First-principles data

Crystal & Symmetry & Case & Functional & Remark & Surface energy [J/m^2] & expt. \\
\hline
zircon-type ZrSiO$_4$ & - & (1 1 0) surface, 9.3 Å film & MACE-MPA-0 (machine-learned potential) & - & 1.11 & - \\
alpha-tantalum & - & (0 0 1) surface, 11.5 Å film & r²SCAN & doubtful: it includes the strain energy of another functional's geometry & 2.68 & Ta (Im-3m): mean surface energy 2.5 J/m² (solid-vapor, at the melting point) \\
CaAl2Ge2 & P-3m1 & (11-20) surface, 4.2 Å film & PBE & - & 0.75 & - \\
Ga$_2$AlP$_2$Sb & P3m1 & (11$\bar{2}$0) surface, 8.0 Å film & PBEsol & - & 0.64 & - \\
rock-salt CaS & Fm-3m & (001) surface, 8.5 Å film & PBE & doubtful: it includes the strain energy of another functional's geometry & 0.41 & - \\
Rb$_2$OsBr$_6$ & Fm$\bar{3}$m & (1 1 1) surface, 11.9 Å film & r²SCAN & doubtful: it includes the strain energy of another functional's geometry & 0.08 & - \\
gallium phosphide & - & (1 1 0) surface, 13.5 Å film & PBE+D3(BJ) & doubtful: it includes the strain energy of another functional's geometry & 1.04 & surface energy 1.9 J/m² (zinc-blende, (110) face) \\
rocksalt lutetium monosulfide & - & (1 1 0) surface, 9.4 Å film & PET-OMAD-S (machine-learned potential) & - & 0.75 & - \\
Ti4C3N & R-3m & (11-20) surface, 6.0 Å film & PBEsol & - & 3.71 & - \\
AlB2-type magnesium diboride & P6/mmm & (11$\bar{2}$0) surface, 7.7 Å film & PBE+D3(BJ) & doubtful: it includes the strain energy of another functional's geometry & 2.98 & - \\
RuCoSi2 & P4/mmm & (110) surface, 6.2 Å film & PBE & - & 1.16 & - \\
Zr$_2$PtNi & P2$_1$/m & (0 1 0) surface, 8.4 Å film & PBE & - & 1.81 & - \\